Computed values

Crystal & Symmetry & Case & Method & Remark & Result \\
\hline
Al$_{2}$SSe$_{2}$ & I4$_{1}$md & at 4 GPa & hybrid DFT (HSE06) & - & unit-cell edge length a 6.774 angstrom; c 10.63 angstrom; crystallographic density D$_{x}$ 3.324 g/cc; avg. NN distance r$_{NN}$ 2.262 angstrom; minimum first-shell distance around S 2.192 angstrom; maximum first-shell S–neighbour separation r$_{max}$ 2.192 angstrom \\
Cd$_{5}$Zn$_{2}$Se$_{7}$ (cadmium zinc selenide) & R3m & +1% biaxial strain in the (0001) plane & Stillinger-Weber (force field) & - & E(ε) − E(0) 1.980 meV per atom; mean in-plane stress σ$_{∥}$ (positive = tensile) 1.200 GPa \\
PuPd$_{3}$C (plutonium palladium carbide) & Pm$\bar{3}$m & - & hybrid DFT (HSE06) & - & volume per atom 15.9 Å^3/atom \\
PdV2AsTe & P21/m & - & DFT (r2SCAN) & - & DOS within ~0.2 eV of E$_{F}$ 0.687 states/eV per atom \\
selenium trioxide & Cmcm & at 1 GPa & DD-PBE0 & - & computed VBM–CBM gap 6.35 eV \\
HgMg$_{5}$Se$_{4}$Te$_{2}$ & P3m1 & - & PBEsol+D3 & doubtful: it includes the strain energy of another functional's geometry & enthalpy of formation -0.91 eV per atom \\
IrCoCu2Al6 & P3m1 & +6.75% shear strain between [0001] and [1-100] & DFT (r2SCAN) & - & avg. NN distance r$_{NN}$ 2.432 angstrom; minimum first-shell distance around Ir 2.407 angstrom; maximum first-shell Ir–neighbour separation r$_{max}$ 2.888 angstrom \\
ordered In$_{0.5}$Sc$_{0.5}$N & Pmc2$_{1}$ & - & DFT-PBEsol & - & reciprocal of the direction-averaged inverse hole effective mass 1.594 m0; modulus of rigidity (Hill average) 43.74 GPa; VRH-averaged elastic modulus E 118.8 GPa; ν$_{H}$ 0.358; polycrystalline longitudinal sound velocity 6.120 km s⁻¹ \\